r²SCAN gives Al4AsSb3 (P3m1) (-1.5% uniaxial strain along [0001]) a unit-cell edge length a of 4.284 Å, a unit cell dimension c of 13.88 Å, a density ρ of 4.126 g/cc, an average nearest-neighbor distance ⟨d_NN⟩ of 2.585 Å, a shortest center-to-vertex distance in the As coordination polyhedron of 2.461 Å and a longest As–neighbour distance in the first coordination sphere of 2.568 Å.
AM05 predicts that LaCu2InO4 (P-3m1) has a hole effective mass (harmonic mean over directions) of 1.928 m_0, a G_VRH of 23.89 GPa, a Hill Young's modulus E_H of 66.79 GPa, an elastic stiffness coefficient c11 of 139.1 GPa and an elastic stiffness coefficient c12 of 74.63 GPa.